Calculated properties

Calculations on H2 adsorbed on amorphous Al2O3 with 7.2 OH per nm², carrying the product of MoCl5 → MoCl4* + Cl* (with one of the surface's O pulled off it and onto the Mo in the product's settled form, so that the unit has no bond to the surface) (1.11 nm² cell) with transition-state theory on optB88-vdW//r2SCAN+rVV10 (remark: not checked against measurements; one patch of a glass that a learned potential made; the precursor's own reaction is doubtful; the slab has a lower form) yield a log10 of the molecular desorption rate constant in s⁻¹ at 150 °C of 12.0, a log10 of the molecular desorption rate constant in s⁻¹ at 250 °C of 12.0, a log10 of the molecular desorption rate constant in s⁻¹ at 350 °C of 12.0 and a log10 of the molecular desorption rate constant in s⁻¹ at 450 °C of 11.9.
With transition-state theory on r2SCAN+rVV10, we obtain for Si3H8 adsorbed on methylated a-SiO₂ (SiOCH model) with 2.8 Si-CH₃ and 1.4 OH per nm² (1.45 nm² supercell) (remark: not checked against measurements; one patch of a glass that a learned potential made; the slab may have a lower form) a log10 of the molecular desorption rate constant in s⁻¹ at 150 °C of 12.3.
With transition-state theory on optB88-vdW//r2SCAN+rVV10, we obtain for (cyclopentadienyl)trimethoxohafnium adsorbed on AlN(0001), with NH2 on three in four of the top Al atoms and NH3 on the rest (1.00 nm² cell) (remark: not checked against measurements; the polar slab has an unscreened field) a log10 of the molecular desorption rate constant in s⁻¹ at 150 °C of 10.8 and a log10 of the molecular desorption rate constant in s⁻¹ at 250 °C of 12.6.
With transition-state theory on rev-vdW-DF2//r2SCAN+rVV10, we obtain for H2 adsorbed on a full inhibitor layer of trichloro(propyl)silane (bound by Si(nPr)Cl3 + H* → SiC3H7Cl2* + HCl; 2.6 per nm²) on amorphous Si₃N₄ film surface with NH₂ and NH site densities of 4.3 and 4.3 nm⁻², respectively (1.16 nm² supercell) (remark: r2SCAN+rVV10 missed its lab check on layers' densities and losses; one patch of a glass that a learned potential made; the slab has a lower form) a log10 of the molecular desorption rate constant in s⁻¹ at 350 °C of 13.0 and a log10 of the molecular desorption rate constant in s⁻¹ at 450 °C of 12.9.
With transition-state theory on ωB97M-V//r2SCAN+rVV10, we obtain for acetylacetone (enol) adsorbed on Si(100)-(2×1), with one H on each dimer atom (1.18 nm² cell) (remark: not checked against measurements) a log10 of the molecular desorption rate constant in s⁻¹ at 150 °C of 11.9 and a log10 of the molecular desorption rate constant in s⁻¹ at 250 °C of 12.9.
With transition-state theory on rev-vdW-DF2//r2SCAN+rVV10, we obtain for Mo(CO)6 adsorbed on a full inhibitor layer of benzenethiol (bound by PhSH → C6H5* + S* + ½ H2; 2.0 per nm²) on pristine Mo(110) (1.54 nm² supercell) (remark: not checked against measurements; with estimated vibrations) a log10 of the molecular desorption rate constant in s⁻¹ at 150 °C of 12.9.
With transition-state theory on ωB97M-V//r2SCAN+rVV10, we obtain for (cyclopentadienyl)tris(dimethylamido)hafnium adsorbed on a full inhibitor layer of acetylacetone (enol) (bound by Hacac + OH* → C5H7O2* + H2O; 3.3 per nm²) on amorphous HfO₂ film surface with an areal OH density of 6.7/nm² (1.19 nm² supercell) (remark: not checked against measurements; one patch of a glass that a learned potential made; with estimated vibrations) a log10 of the molecular desorption rate constant in s⁻¹ at 150 °C of 9.9, a log10 of the molecular desorption rate constant in s⁻¹ at 250 °C of 11.7 and a log10 of the molecular desorption rate constant in s⁻¹ at 350 °C of 12.9.
Calculations on tetrakis(dimethylamido)hafnium adsorbed on a full inhibitor layer of (dimethylamino)trimethylsilane (bound by SiMe3(NMe2) + H* → SiC3H9* + C2H7N; 2.7 per nm²) on amorphous WO₃, OH coverage 4.1 nm⁻² (native WOx model) (1.46 nm² supercell) with transition-state theory on HSE06-D3(BJ)//r2SCAN+rVV10 (remark: not checked against measurements; one patch of a glass that a learned potential made; with estimated vibrations) yield a log10 of the molecular desorption rate constant in s⁻¹ at 150 °C of 11.4 and a log10 of the molecular desorption rate constant in s⁻¹ at 250 °C of 12.9.
With transition-state theory on r2SCAN+rVV10, we obtain for tetrakis(dimethylamido)hafnium adsorbed on a full inhibitor layer of isopropanol (bound by iPrOH → C3H7O* + ½ H2; 3.8 per nm²) on pristine Ru(0001) (1.57 nm² supercell) (remark: not checked against measurements; with estimated vibrations) a log10 of the molecular desorption rate constant in s⁻¹ at 150 °C of 12.8.
Calculations on bis(ethylcyclopentadienyl)ruthenium adsorbed on a full inhibitor layer of bis(dimethylamino)dimethylsilane (bound by SiMe2(NMe2)2 + H* → SiC4H12N* + C2H7N; 3.1 per nm²) on amorphous Ta₂O₅ film surface with an areal OH density of 4.7/nm² (1.27 nm² supercell) with transition-state theory on r2SCAN+rVV10 (remark: not checked against measurements; one patch of a glass that a learned potential made; the slab has a lower form; with estimated vibrations) yield a log10 of the molecular desorption rate constant in s⁻¹ at 150 °C of 12.0.
Calculations on HfCl4 adsorbed on a full inhibitor layer of trimethoxy(propyl)silane (bound by Si(nPr)(OMe)3 + H* → SiC5H13O2* + CH4O; 2.3 per nm²) on hydroxylated m-ZrO₂(1̄11) with 4.5 bridging OH/nm² (1.33 nm² supercell) with transition-state theory on HSE06-D3(BJ)//r2SCAN+rVV10 (remark: not checked against measurements; with estimated vibrations) yield a log10 of the molecular desorption rate constant in s⁻¹ at 150 °C of 11.1, a log10 of the molecular desorption rate constant in s⁻¹ at 250 °C of 12.1 and a log10 of the molecular desorption rate constant in s⁻¹ at 350 °C of 12.8.
Calculations on bis(tert-butylimido)bis(dimethylamido)molybdenum adsorbed on a full inhibitor layer of 3-hexyne (bound by hexyne → C6H9* + ½ H2; 2.8 per nm²) on pristine TiN(100) (1.78 nm² supercell) with transition-state theory on r2SCAN+rVV10 (remark: not checked against measurements; its electronic state is in doubt; with estimated vibrations) yield a log10 of the molecular desorption rate constant in s⁻¹ at 150 °C of 11.7.
Calculations on tetrakis(dimethylamido)hafnium adsorbed on a full inhibitor layer of (dimethylamino)dimethyl(octyl)silane (bound by SiMe2(nOct)(NMe2) → SiC12H28N* + ½ H2; 1.3 per nm²) on bare Cu(111) (1.48 nm² cell) with transition-state theory on rev-vdW-DF2//r2SCAN+rVV10 (remark: not checked against measurements; with estimated vibrations) yield a log10 of the molecular desorption rate constant in s⁻¹ at 150 °C of 12.3.
Calculations on (cyclopentadienyl)tris(dimethylamido)hafnium adsorbed on a full inhibitor layer of diethyl sulfide (bound by Et2S → C2H5S* + C2H5*; 2.7 per nm²), less one molecule per cell, on bare W(110) (1.48 nm² cell) with transition-state theory on rev-vdW-DF2//r2SCAN+rVV10 (remark: not checked against measurements; the inhibitors move aside, over an unknown barrier; with estimated vibrations) yield a log10 of the molecular desorption rate constant in s⁻¹ at 150 °C of 12.0.
With transition-state theory on optB88-vdW//r2SCAN+rVV10, we obtain for GeH4 adsorbed on (2×1)-reconstructed Si₀.₅Ge₀.₅(100) with each dimer atom capped by one H (1.22 nm² supercell) (remark: not checked against measurements; one random arrangement of the alloy) a log10 of the molecular desorption rate constant in s⁻¹ at 150 °C of 12.0, a log10 of the molecular desorption rate constant in s⁻¹ at 250 °C of 12.4, a log10 of the molecular desorption rate constant in s⁻¹ at 350 °C of 12.6 and a log10 of the molecular desorption rate constant in s⁻¹ at 450 °C of 12.8.
Calculations on bis(ethylcyclopentadienyl)ruthenium adsorbed on a full inhibitor layer of acetic acid (bound by AcOH + OH* → C2H3O2* + H2O; 5.6 per nm²), less one molecule per cell, on native copper oxide modeled as Cu₂O(100) with 5.6 bridging OH nm⁻² (1.43 nm² supercell) with transition-state theory on rev-vdW-DF2//r2SCAN+rVV10 (remark: not checked against measurements; with estimated vibrations) yield a log10 of the molecular desorption rate constant in s⁻¹ at 150 °C of 12.4.